DFT results

[HISS] an O vacancy in amorphous Ga-Zn oxide (Ga:Zn = 5:1), 174-atom sample no. 5, Fermi level at the conduction band minimum, against ½O2 (remark: a learned potential made the glass; not checked against measurements): formation energy of the energetically most favourable site, charge +2 = 4.30 eV, formation energy of the energetically most favourable site, charge 0 = 2.89 eV
[transition-state theory on r2SCAN+rVV10] amorphous Al2O3 with 7.2 OH per nm², WCl5 adsorbed on a full inhibitor layer of (dimethylamino)trimethylsilane (bound by SiMe3(NMe2) + H* → SiC3H9* + C2H7N; 2.7 per nm²), 1.11 nm² cell, gas at 10 Pa (remark: not checked against measurements; one patch of a glass that a learned potential made; the slab has a lower form; with estimated vibrations): log₁₀ of the equilibrium fractional surface coverage of the undissociated molecule at 400 °C, reactions excluded = -8.6
[hybrid DFT (HSE06)] La substitutional at the W site of freestanding single-layer 2H-WSe2 (remark: not checked against measurements): formation energy when neutral (from double-hcp La and bcc W) = 1.28 eV
[hybrid DFT (HSE06)] 3C-SiC (F-43m), vacancy of Si, 3C polytype, charge -1, spin 3/2, about Td symmetry, nucleus: Si with 4 C at 1.88 to 1.89 Å, 4.65 Å from the atom with the most spin, mean of 12 alike (remark: the isotropic part lacks core polarization): ²⁹Si A-tensor principal component of least magnitude = -0.82 MHz, intermediate-magnitude principal value of the ²⁹Si hyperfine tensor = -0.86 MHz, ²⁹Si principal hyperfine coupling constant of largest magnitude = -1.74 MHz
[r2SCAN on r2SCAN+rVV10 geometries] Hf2Si2O5N2 in non-crystalline form, reaction Hf-N + HF → Hf-F + H-N of one molecule with one Hf-N bond, Hf–N 2.22 Å, one bond taken as typical, target Hf linked to 3 O and 4 N, outgoing N linked to 4 Hf at 94°/112°/113° to the bond (remark: the same calculation in r2SCAN+rVV10 missed its lab check on reaction energies; a learned potential made the glass; other bonds change too; the search is unsure in glasses with a metal; the molecule splits at another bond first; the attacked bond doesn't fully break): energy of the product minus that of the free molecule plus the empty glass = -0.57 eV
[optB88-vdW on rev-vdW-DF2 geometries] pristine Ag(111), ordered monolayer of the phosphonic acid C4H11O3P (R-PO(OH)2 → RPO3H* + ½ H2, R = butyl), packing density 3.47 molecules/nm², 1 per supercell (remark: not checked against measurements): average reaction energy per adsorbate (uncoated surface and gas as reference, negative = favourable) = -1.60 eV
[PBE0-D3(BJ)//ωB97X-D3(BJ)] gas-phase dissociative electron attachment e⁻ + RhMe3 → RhMe2⁻ + CH3 (remark: not checked against measurements): thermodynamic threshold energy at 0 K = 1.56 eV
[r2SCAN+rVV10] amorphous InGaZnO4 with 6.9 OH per nm², reaction O-ZnEt* + H2O → O-Zn(OH)* + C2H6 (co-reactant's ligand exchange; following O-H* + ZnEt2 → O-ZnEt* + C2H6; the grafted Zn is bonded to two O of the surface), 1.16 nm² cell (remark: one patch of a glass that a learned potential made): bond distance of the new Zn-O bond in the product state = 1.88 angstrom, bond distance of the new H-O bond in the product state = 0.97 angstrom
[one-shot HSE06 on r2SCAN+rVV10 orbitals and geometries] unsupported 6-cation-layer HfO2 (-111) slab cleaved from the monoclinic P21/c phase, bare, doped with 1 Ce for Hf per 44 Å² cell, dopants in the outermost cation layer (remark: not checked against measurements; the k-mesh can miss a band edge): dopant-side surface ionization potential = 7.10 eV, IP (far surface) = 7.60 eV, depth of the conduction band minimum below the vacuum level of the face near the dopants = 2.26 eV, electron affinity of the far surface = 2.76 eV, theoretical band-gap energy (counting any surface states) = 4.84 eV
[scalar-relativistic r2SCAN] single gas-phase pair of neutral Ca and Ga atoms, lowest unrestricted SCF solution located: ⟨S²⟩ at 1.1 Å = 0.76, ⟨S²⟩ at 1.2 Å = 0.76, ⟨S²⟩ at 1.3 Å = 0.76, ⟨S²⟩ at 1.4 Å = 0.76, ⟨S²⟩ at 1.5 Å = 0.76, ⟨S²⟩ at 1.6 Å = 0.76
[RPBE ΔSCF on r2SCAN+rVV10 geometries] pristine Rh(111), surface Rh atom (bonded to 9 Rh, and to S of the adsorbate; 0.1 Å above the adsorbate-free surface's top heavy atom) beside intact adsorbed COS, at a coverage of 1.01/nm² (remark: its lab check passed, but had no case like this; at best metastable, as a reacted form is lower): Rh 3d5/2 core-level binding energy relative to EF (calibrated against one experimental peak) = 307.02 eV, Rh 3d5/2 core-level shift with respect to the substrate line = -0.20 eV
[PBE0-D3(BJ)//ωB97X-D3(BJ)] gas-phase reaction HfCp2Cl2 + B(OH)(OSiH3)2 → Hf(OB(OSiH3)2)CpCl2 + CpH, second reactant: a molecular model of boron's hydroxyl; surface modeled: silica (remark: not checked against measurements; part of the path wasn't followed, so the barrier may be higher): enthalpy of activation at 298 K (singlet pathway, from separated reactants) = 64.5 kJ mol⁻¹
[PBEsol + Boltzmann transport with electron-phonon scattering] LiAu3 (Pm-3m) (remark: the same calculation in r2SCAN missed its lab check on Hall coefficients for a constant mean free path; may not be converged): ordinary Hall effect (OHE) coefficient at 295 K (weak field, negative for electrons) = 0.023 ×10⁻¹⁰ m³/C
[ωB97X-D3(BJ)] gas-phase oxidative addition RhCp + HI → RhHCpI: ΔS‡(298 K, 1 bar) from separated reactants on the triplet surface = -107.2 J/(mol K), zero-point correction to the triplet barrier height measured from the separated reactants = 1.6 kJ mol⁻¹
[scalar-relativistic ωB97M-V] single gas-phase pair of neutral Sc and Sr atoms, lowest-energy state found, with respect to the isolated atoms (remark: not checked against measurements): potential energy of interaction with the atoms 0.25 Å apart = 8540.7 eV, potential energy of interaction with the atoms 0.3 Å apart = 5616.7 eV, potential energy of interaction with the atoms 0.35 Å apart = 3916.4 eV, potential energy of interaction with the atoms 0.4 Å apart = 2703.7 eV, potential energy of interaction with the atoms 0.45 Å apart = 1914.4 eV, potential energy of interaction with the atoms 0.5 Å apart = 1402.1 eV
[DFT (LDA)] polar o-Hf0.5Zr0.5O2 with 6.25% of the cations replaced by Y and 1.56% of the O sites left vacant as compensation, (001) film, -3% biaxial strain, Hf15Zr15Y2O63 SQS cell, homogeneous polarization switching with polar and spacer layers interchanged (remark: the same calculation in r2SCAN+rVV10 missed its lab check; real films switch at far lower fields): ideal coercive field from the steepest point of the switching energy profile, forward = 11.4 MV/cm, theoretical intrinsic coercivity from the steepest slope of the polarization-reversal path, backward = 8.6 MV/cm
[DFT (r2SCAN)] O at an interstitial site in amorphous In-Ga-Zn oxide (In:Ga:Zn = 2:1:1 at. ratio), at a site where it rests at charge 0 as a peroxide ion, with O bonded to Zn at 2.09 Å, Zn at 2.13 Å, In at 2.36 Å, and O bonded to Ga at 1.95 Å, Zn at 2.08 Å, In at 2.36 Å (remark: a learned potential made the glass; not checked against measurements, and a related check on crystals missed; one site in one model; includes a lasting rearrangement of the glass): transition level ε(0/2-) measured from the VBM = 0.54 eV
[ωB97M-V/SMD//B3LYP-D4] Al–Sb bond cleavage in Al(OH)2(H2O)-SbH2 (a cluster model of AlSb) by HCl in aqueous solution, 3 additional explicit water molecules, 1 M preassociated etchant, incoming ligand binds to the metal first (remark: this method missed its lab check; includes the metal's uptake of water; the metal may hold too few waters): reactant complex (RC) electronic energy relative to infinitely separated reactants = -81.8 kJ mol⁻¹, electronic energy of transition state 1 (aluminum–chlorine bond formation) referenced to the infinitely separated reactants = -72.3 kJ mol⁻¹, electronic energy of the first intermediate (bond intact, new non-water ligand on the metal) relative to the separated reactants = -82.2 kJ mol⁻¹, electronic energy change from the isolated reactants to transition state 2 (Al-Sb bond dissociation) = -55.9 kJ mol⁻¹, electronic energy of the second intermediate relative to the separated reactants (with the bond broken and a new group other than water on the metal) = -68.1 kJ/mol, E_elec(TS3, H transfer) − ΣE_elec(isolated reactants) = -54.8 kJ mol⁻¹
[DFT (r2SCAN)] BN (F-43m), interstitial H next to interstitial H, charge 0 (remark: such values missed their lab check, which had only other elements): B 1s XPS binding energy shift from the pristine host (initial-state approximation, one atom 0.2 Å away from the defect center) = -1.17 eV, B 1s binding-energy shift from the defect-free crystal in the initial-state approximation (average of 3 atoms 2.3 Å from the defect center) = 0.36 eV, B 1s binding-energy shift from the defect-free crystal in the initial-state approximation (average of 3 atoms 3.0 Å from the defect center) = 0.05 eV, B 1s binding-energy shift from the defect-free crystal in the initial-state approximation (average of 3 atoms 4.0 Å from the defect center) = -0.12 eV
[ωB97M-V//ωB97X-D3(BJ)] the gas-phase dissociation MoCl5(NHMe) → MoCl5 + NHMe (remark: not checked against measurements): bond dissociation energy (BDE) at 0 K = 1.21 eV
[ωB97M-V/SMD//B3LYP-D4] cleavage of the Si–Si bond in the Si cluster model SiH2(SiH3)-SiH3 by aqueous OH⁻, with 3 extra explicit water molecules and 1 M etchant, via an associative route (remark: this method missed its lab check): reactant complex (RC) electronic energy relative to infinitely separated reactants = -20.9 kJ mol⁻¹, electronic energy of transition state 1 (silicon–oxygen bond formation) referenced to the infinitely separated reactants = -19.9 kJ mol⁻¹, Eel(INT1, adduct) − Eel(separated reactants) = -30.9 kJ mol⁻¹, relative electronic energy of TS2 (Si–Si scission, separated reactants = 0) = -8.8 kJ mol⁻¹, electronic energy change from the isolated reactants to the second intermediate (bond cleaved, center bearing a new group) = -23.2 kJ mol⁻¹, E_elec(TS3, H transfer) − ΣE_elec(isolated reactants) = -11.8 kJ mol⁻¹
[rev-vdW-DF2] the reaction CH3C(CH2)C(CH3)CHO* → CH3C(CH)C(CH3)CHO* + H* on Ru(10-15) (remark: this method missed its lab check): activation energy from the adsorbed reactant = 0.90 eV
[r2SCAN+rVV10] ferroelectric t-BaTiO3(001) (P4mm) between (001)-oriented platinum plates with no voltage across them, 21 cation planes thick, ending in TiO2, fcc Pt strained to fit the film, abrupt single-domain model, planes counted from the interface that the polarization points away from (remark: not checked against measurements): mean QTAIM charge of the cations in cation plane 19 = 2.28 e, mean QTAIM charge of the cations in cation plane 20 = 1.56 e, mean QTAIM charge of the cations in cation plane 21 = 2.12 e
[B3LYP-D4/C-PCM] Si–N scission reaction between F⁻ and a water-solvated silicon nitride cluster (SiF3-NH2), with 3 extra explicit water molecules and 1 M etchant, via an associative route (remark: this method missed its lab check; rough, as its top isn't a saddle; ωB97M-V's Si-N barriers are far below those from measured etch rates): free-energy increase ΔG at 25 °C between the two states identified by ωB97M-V as setting the barrier = 37.3 kJ mol⁻¹
[ωB97M-V/SMD//B3LYP-D4] aqueous oxidation of the Si-Si bond of Si(GeH3)(SiH3)(OH)-SiH3 (a cluster model of SiGe) by peracetic acid, with 3 extra water molecules treated explicitly, 1 mol L⁻¹ etchant, oxidation via a multistep mechanism (remark: this method missed its lab check): electronic energy of the exit-channel complex relative to the separated-reactant asymptote = -567.6 kJ mol⁻¹
[B2GP-PLYP-D3(BJ)//ωB97X-D3(BJ)] the gas-phase ion-pair formation e⁻ + CH2=CMeCOOMe → CH3OC(O)CCH2⁺ (rearranged) + CH3⁻ + e⁻, parent molecule: methyl methacrylate (remark: not checked against measurements): thermodynamic threshold energy at 0 K = 12.43 eV
[PBEsol + Landauer transport] the Σ83 (992)[1-10] symmetric tilt grain boundary in bcc Mo (remark: the same calculation in r2SCAN missed its lab check): Sharvin-corrected specific resistance = 0.737 fΩ m², mean probability of electron backscattering at the interface = 47.2 %, ballistic Landauer conductance per unit area = 0.6407 ×10¹⁵ S/m²
[transition-state theory with Eckart tunneling on PW6B95-D3(BJ)//ωB97X-D3(BJ)] gas-phase reaction MoOF4 + Si(NH2)(OSiH3)3 → MoO(NH2)F3 + SiF(OSiH3)3, second reactant: a molecular model of an amino group on oxide; surface modeled: silicon oxynitride (remark: not checked against measurements; overstated, as the saddle lies below the reactants): log₁₀[k∞(100 °C)/(cm³ molec⁻¹ s⁻¹)] = -15.5, log₁₀[k∞(200 °C)/(cm³ molec⁻¹ s⁻¹)] = -15.9, log₁₀[k∞(300 °C)/(cm³ molec⁻¹ s⁻¹)] = -16.1, log₁₀[k∞(400 °C)/(cm³ molec⁻¹ s⁻¹)] = -16.3
[PBEsol + Boltzmann transport with a constant mean free path] Ta2V3Si (P6_3/mmc), r2SCAN-relaxed structure (remark: the same calculation in r2SCAN missed its lab check): normal Hall coefficient at 295 K (low field along a, negative for n-type conduction) = 2.94 ×10⁻¹⁰ m³/C, 295 K low-field ordinary Hall coefficient (B along c, electrons negative, holes positive) = -2.61 ×10⁻¹⁰ m³/C, orientation-averaged normal Hall coefficient at 295 K (low field, negative for n-type conduction) = 1.09 ×10⁻¹⁰ m³/C
[transition-state theory on r2SCAN+rVV10] Ge(001)-(2×1):H surface, apart from the reacting sites, reaction GeH3* → GeH* + H2(g) (elimination from an adsorbed fragment; the group's H leaves with one of its own H atoms) at the two atoms of one dimer (Ge-GeH3 and Ge-H), in-plane supercell area 2.56 nm² (remark: not checked against measurements; a higher saddle may lie on the way; the surface rearranged as it relaxed): log10 of k in 1/s for the activated step at a temperature of 300 °C = -1.4, log10 of k in 1/s for the activated step at a temperature of 400 °C = 0.8, log10 of k in 1/s for the activated step at a temperature of 500 °C = 2.4
[r2SCAN+rVV10] TiN(100), starting from the clean surface, with 2.8 N per nm² each exchanged for 2 O, 0.71 nm² slab cell (remark: a rebuilt layer, which a real surface needn't reach; from a provisional projection): bond-averaged O-Ti ICOHP for added O atoms with Ti coordination number 1 = -11.19 eV, ICOBI-derived mean bond order of O–Ti bonds formed by added O having 1 Ti in the first coordination shell = 2.11
[optB88-vdW//r2SCAN+rVV10] bare Cu(111) surface, inhibitor layer of trimethylamine (bound by NMe3 → C3H8N* + ½ H2), in-plane cell area 1.48 nm² (remark: r2SCAN+rVV10 missed its lab check on layers' densities and losses; this layer may not form): differential reaction energy per molecule between coverages of 0 and 0.7 nm⁻² = 0.18 eV, differential reaction energy per molecule between coverages of 0.7 and 1.3 nm⁻² = 0.29 eV, differential reaction energy per molecule between coverages of 1.3 and 2 nm⁻² = 0.23 eV